First-principles data

| compound | symmetry | case | functional | result |
|---|---|---|---|---|
| MoTlOCl4 | C2 | +0.75% biaxial strain in the (100) plane | r2SCAN+rVV10 | computed band gap 0.8 eV |
| V2WTi | Fm-3m | at 3 GPa | HSE06 | lowest optical phonon at the zone centre (negative if imaginary) 162.6 cm⁻¹ |
| TlHgFCl2 | P21/m | - | rev-vdW-DF2 | mean electron effective mass 0.73 m_e |
| TiPtSi | P63mc | - | HSE06 | computed band gap 0.0 eV |